Calculated properties

| Compound | Symmetry | Functional | Density of states within about 0.4 eV of the Fermi level [states/eV per atom] |
|---|---|---|---|
| V<sub>4</sub>Pd<sub>5</sub>Pt<sub>3</sub> | C2 | OFR2 | 0.792 |
| CGe<sub>8</sub>Si<sub>3</sub> | P3m1 | GFN1-xTB (tight binding) | 0.117 |